Computed values

When CoRh₆Pt₂ (#12) is calculated with DFT-r2SCAN, the ⟨V_Bader⟩(Co) is 10.1 Å³, the ⟨V_Bader⟩(Rh) is 13.9 Å³ and the ⟨V_Bader⟩(Pt) is 15.6 Å³.
We ran DFT-r2SCAN on IrPd₂Al₂ (#65) and found that its ⟨V_Bader⟩(Ir) is 22.9 Å³, its ⟨V_Bader⟩(Pd) is 20.0 Å³ and its ⟨V_Bader⟩(Al) is 4.7 Å³.